Calculations on Ga1 P1 S1 Zn1 (R3m) with r²SCAN+rVV10 yield a magnetic moment of 0.00 μB per atom.

With r²SCAN+rVV10, we obtain for NaAu4F5 (I4/m) a magnetic moment of 0.00 μB per atom.

Calculations on Ca1 O6 Rh1 Sr3 (R-3c) with DFT-r2SCAN yield a magnetic moment of 0.09 μB per atom.

Calculations on A15 Nb3Pt (Pm-3n) with DFT-r2SCAN yield a magnetic moment of 0.00 μB per atom.